Simulation summary

Formula, Space group, Method, Result
Mg5Be3B12, "P2/m, #10", DFT-PBE, computed band gap 0.0 eV
cubic sodium selenoantimonate, -, DD-r²SCANH with spin-orbit coupling, computed band gap 2.4 eV
iridium(III) sulfide (Ir2S3), "R-3c, #167", DFT-r2SCAN, net magnetic moment 0.0 μB/atom
cubic double perovskite Sr2CrNbO6, -, r²SCAN+U, magnetisation 0.00 T
LaRu3Si2, "Imma, #74", DFT-r2SCAN, net magnetic moment 0.0 μB/atom
ordered Cs0.5K0.5, "Cmcm, #63", DFT-PBE, formation energy 0.0 eV/atom
B2 MgPd, -, derived from the RPA on formation and cohesion (on PBEsol's orbitals), formation energy per Mg atom by the RPA -1.49 eV
nickel oxyhydroxide (NiO(OH)), "R-3m, #166", DFT-r2SCAN, net magnetic moment 0.2 μB/atom